Calculated properties

crystal; system; functional; remark; thermochemical threshold energy at 0 K [eV]
the gas-phase ion-pair formation e⁻ + AlHEt2 → AlHEt⁺ + C2H5⁻ + e⁻; -; CCSD(T)//ωB97X-D3(BJ); not checked against measurements; 10.01
gas-phase dissociative electron attachment e⁻ + SiMe3(NEt2) → SiMe2(NEt2)⁻ + CH3; -; r2SCAN-D4//ωB97X-D3(BJ); not checked against measurements; 2.83
gas-phase ion-pair formation e⁻ + InH2(iPr) → InH2⁻ + iPr⁺ + e⁻; -; B2GP-PLYP-D3(BJ)//ωB97X-D3(BJ); not checked against measurements; 8.31
reaction MoCl3Br2(g) + e⁻ → MoCl2Br2(g) + Cl⁻(g); -; r2SCAN-D4//ωB97X-D3(BJ); not checked against measurements; -1.52
the gas-phase dissociative ionization e⁻ + AlH(iPr) → Al(iPr)⁺ + H + 2 e⁻; -; CCSD(T)//ωB97X-D3(BJ); not checked against measurements; 9.29
electron-induced dipolar dissociation of gaseous InH2Cl into Cl⁻ and InH2⁺; -; PBE0-D3(BJ)//ωB97X-D3(BJ); not checked against measurements; 7.33
the gas-phase dissociative ionization e⁻ + Sn(SiCl3)Cl3 → SnCl3 + SiCl3⁺ + 2 e⁻; -; ωB97M-V//ωB97X-D3(BJ); not checked against measurements; 10.39
(CF3)2COH⁺ + H + 2e⁻ channel in electron ionization of gaseous (CF3)2CHOH; parent molecule: hexafluoroisopropanol; r2SCAN-D4//ωB97X-D3(BJ); -; 12.62
the gas-phase dissociative ionization e⁻ + YCl2(NHMe) → YCl2⁺ + NHMe + 2 e⁻; -; B2GP-PLYP-D3(BJ)//ωB97X-D3(BJ); not checked against measurements; 10.60
the gas-phase dissociative electron attachment e⁻ + SeCl → Se⁻ + Cl; -; PBE0-D3(BJ)//ωB97X-D3(BJ); not checked against measurements; 0.82
gas-phase HfF3⁺ production via e⁻ + HfF3(OH) → HfF3⁺ + OH + 2e⁻; -; B2GP-PLYP-D3(BJ)//ωB97X-D3(BJ); not checked against measurements; 13.85
SbCl⁺ + H + 2e⁻ channel in electron ionization of gaseous SbHCl; -; CCSD(T)//ωB97X-D3(BJ); not checked against measurements; 10.86